Gd2PtAs2 (P63/mmc) by r2SCAN meta-GGA => volumetric mass density 9.61 g/cm3, decomposition energy ΔE$_{d}$ (compound minus competing phases) 26 meV/atom, atomization energy per atom 5.38 eV/atom, Fermi-level density of states 0.16 per eV per atom